Simulation summary

Compound	Case	Theory	Theoretical band-gap energy [eV]
SnZr₃	slab cut parallel to the (001) plane, thickness: approx. 10 Å	HSE	0.0